Computed values

formula & symmetry & functional & remark & result \\
\hline
CaSnSr & #216 & r2SCAN meta-GGA & - & computed smallest valence-to-conduction band separation at the same k-point 0.84 eV; computed band gap with SOC 0.76 eV \\
Ba$_{6}$Lu$_{2}$Mo$_{3}$O$_{18}$ & #166 & HSE06 hybrid DFT & - & computed smallest valence-to-conduction band separation at the same k-point 3.35 eV; computed band gap with SOC 3.20 eV \\
NaCeSn2Cl8 & P-1 & HSE06 hybrid DFT & - & computed smallest valence-to-conduction band separation at the same k-point 4.29 eV \\
HgAlSeBr & P3m1 & HSE06 hybrid DFT & - & computed smallest valence-to-conduction band separation at the same k-point 2.74 eV; computed band gap with SOC 2.19 eV; computed smallest direct gap including spin–orbit coupling (SOC) 2.72 eV \\
Hf$_{2}$K$_{2}$MnSe$_{6}$ & #12 & HSE06 hybrid DFT & - & computed smallest valence-to-conduction band separation at the same k-point 2.07 eV; computed band gap with SOC 2.03 eV \\
FeO$_{8}$SbSr$_{4}$ & #65 & HSE06 hybrid DFT & - & computed smallest valence-to-conduction band separation at the same k-point 3.69 eV; computed band gap with SOC 3.62 eV \\
CrS$_{6}$Ta$_{2}$ & #12 & HSE06 hybrid DFT & - & computed smallest valence-to-conduction band separation at the same k-point 0.46 eV; computed band gap with SOC 0.46 eV \\
N$_{8}$ORaSi$_{6}$ & #44 & HSE06 hybrid DFT & - & computed smallest valence-to-conduction band separation at the same k-point 5.91 eV; computed band gap with SOC 5.69 eV; computed smallest direct gap including spin–orbit coupling (SOC) 5.91 eV \\
Ac$_{3}$Al$_{2}$MoO$_{9}$ & #164 & HSE06 hybrid DFT & - & computed smallest valence-to-conduction band separation at the same k-point 2.96 eV \\
Tl3Y2SbS6 & C2/m & r2SCAN+rVV10 & - & computed smallest valence-to-conduction band separation at the same k-point 1.47 eV; computed band gap with SOC 0.99 eV \\
Ca$_{3}$N$_{6}$PuSm$_{2}$ & #12 & r2SCAN meta-GGA & 4f levels left out & computed smallest valence-to-conduction band separation at the same k-point 0.68 eV \\
BiCa$_{4}$I$_{2}$Sb & #10 & HSE06 hybrid DFT & - & computed smallest valence-to-conduction band separation at the same k-point 1.61 eV; computed band gap with SOC 1.21 eV; computed smallest direct gap including spin–orbit coupling (SOC) 1.21 eV \\
O$_{4}$RhTa & #13 & HSE06 hybrid DFT & - & computed smallest valence-to-conduction band separation at the same k-point 2.54 eV; computed band gap with SOC 2.30 eV; computed smallest direct gap including spin–orbit coupling (SOC) 2.56 eV \\
CsDyCdTe3 & Cmcm & HSE06 hybrid DFT & 4f levels left out & computed smallest valence-to-conduction band separation at the same k-point 2.26 eV; computed band gap with SOC 1.94 eV; computed smallest direct gap including spin–orbit coupling (SOC) 2.01 eV \\
CNpO$_{5}$ & #44 & HSE06 hybrid DFT & - & computed smallest valence-to-conduction band separation at the same k-point 3.54 eV \\
F$_{8}$Pb$_{2}$U & #139 & HSE06 hybrid DFT & - & computed smallest valence-to-conduction band separation at the same k-point 3.26 eV \\